Calculated properties

| compound | system | method | remark | result |
|---|---|---|---|---|
| the reaction BOCH(CH2N(CH3)2)(CH3)* → dmap* + B* on Cu(111) | dmap: 1-dimethylamino-2-propoxide | r2SCAN+rVV10//rev-vdW-DF2 | the same calculation in rev-vdW-DF2 missed its lab check | activation barrier from the adsorbed reactant 2.59 eV |
| 2H-MoSe2 (P63/mmc) with Ta on 12.5% of the Mo sites (2.0×10²¹ cm⁻³) | bulk layered crystal, periodic array of neutral dopants, at the undoped r2SCAN+rVV10 lattice, no spin-orbit coupling | HSE06 on r2SCAN+rVV10 geometries | not checked against measurements | shift on doping of the lowest level into which the valence band edge splits (minority spin) -0.744 eV; spectral weight of the lowest level into which the valence band edge splits (minority spin) 9 %; shift on doping of the second-lowest level into which the valence band edge splits (minority spin) 0.322 eV; spectral weight of the second-lowest level into which the valence band edge splits (minority spin) 88 % |